Computed values

[ωB97X-D3(BJ)] transition structure for formation of WH4F2 and SiH3F via gas-phase ligand exchange of WH3F3 with SiH4, singlet path: forming Si–F bond length = 1.84 Å, forming-bond Si-F Mayer BO = 0.57
[ωB97X-D3(BJ)] the transition state of the gas-phase protolysis SiF4 + CH3CH(CH3)OH → SiF3OCH(CH3)2 + HF, singlet path: length of the breaking Si–F bond = 1.94 Å, Mayer bond order of the scissile silicon–fluorine bond = 0.59, length of the breaking H–O bond = 1.18 Å, Mayer bond order of the scissile hydrogen–oxygen bond = 0.47, forming Si–O bond length = 1.72 Å, forming-bond Si-O Mayer BO = 0.90
[B3LYP-D4/C-PCM] intermediate in the aqueous cleavage of the Si-F bond of Si(OH)3-F by OH⁻, 2 further explicit waters, etchant at 1 mol/L, associative path; at this point: adduct: internuclear distance of the scissile Si–F bond to the leaving group = 1.771 Å
[ωB97X-D3(BJ)] transition structure for formation of NbClF4 and SiF(CH3)3 via gas-phase ligand exchange of NbF5 with SiCl(CH3)3, singlet path: forming Si–F bond length = 1.97 Å, forming-bond Si-F Mayer BO = 0.41